Simulation summary

formula & space group & theory & remark & energy of mixing from Ti2MoPt and Ta2MoPt in the P4/mmm structure [meV/atom] \\
\hline
Ta3TiMo2Pt2 & I4mm, No. 107 & HSE06 hybrid DFT & doubtful: the cell and its end members may not have kept one structure & -13.55 \\
TaTiMoPt & I4/mmm, No. 139 & r2SCAN+SOC & doubtful: it includes the strain energy of another functional's geometry & -23.54 \\